Computed values

[r2SCAN+rVV10] C8H9BrO2 (Pnma): average electron effective mass = 4.30 m_e
[r2SCAN+U] aluminum chromium tungsten oxide (AlCrWO6) (P-31c): average electron effective mass = 2.00 m_e
[r2SCAN+rVV10] barium strontium sulfide (BaSrS2) (R-3m): average electron effective mass = 0.44 m_e
[r2SCAN+rVV10] francium gadolinium telluride (FrGdTe2) (R-3m): average electron effective mass = 0.54 m_e
[r2SCAN+U+rVV10] calcium indium vanadium chloride (CaInVCl6) (P312): average electron effective mass = 18.00 m_e
[r2SCAN+rVV10] PaIBr2 (Imm2): average electron effective mass = 1.70 m_e
[r²SCAN] cadmium platinum oxide (Cd2PtO4) (Pbam): average electron effective mass = 0.29 m_e
[r2SCAN+U] MgMo2O5 (Cmcm): average electron effective mass = 3.70 m_e
[r²SCAN] strontium lead cerium oxide (Sr4PbCeO8) (P2/m): average electron effective mass = 0.89 m_e
[r2SCAN+U] plutonium vanadium oxide (PuVO3) (P-1): average electron effective mass = 12.00 m_e
[r2SCAN+rVV10] CaMg2I6 (C2/m): average electron effective mass = 1.10 m_e
[r2SCAN+rVV10] BiScS2 (P1): average electron effective mass = 0.53 m_e
[r²SCAN] ZrNb(PO4)3 (R3c): average electron effective mass = 3.60 m_e
[r2SCAN+rVV10] rubidium cerium uranium selenide (Rb2Ce2USe6) (C2/m): average electron effective mass = 21.00 m_e
[r2SCAN+U] silver manganese scandium chloride (AgMnScCl6) (P-31c): average electron effective mass = 2.80 m_e
[r2SCAN+rVV10] rubidium calcium uranium sulfide (Rb4CaU3S12) (Im-3m): average electron effective mass = 4.40 m_e
[r²SCAN] Cu2CdGeTe2S2 (C2): average electron effective mass = 0.11 m_e
[r²SCAN] spinel CdCr2Se4 (Fd-3m): average electron effective mass = 0.52 m_e
[r2SCAN+rVV10] lithium thallium terbium chloride (LiTl2TbCl6) (P21/c): average electron effective mass = 0.69 m_e
[r²SCAN] bismuth ruthenium oxide (BiRuO4) (Cmcm): average electron effective mass = 2.10 m_e
[r2SCAN+rVV10] TlBiGeS3 (P21/m): average electron effective mass = 0.34 m_e
[r²SCAN] actinium platinum oxide (Ac3PtO6) (P2/m): average electron effective mass = 6.40 m_e
[r2SCAN+rVV10] sodium thallium tin chloride (Na3Tl3SnCl8) (R-3m): average electron effective mass = 0.60 m_e
[r2SCAN+rVV10] zinc telluride (Pmmn): average electron effective mass = 0.32 m_e; vs measured: ZnTe (F-43m): electron mass = 0.12 m_e (average weighted mass)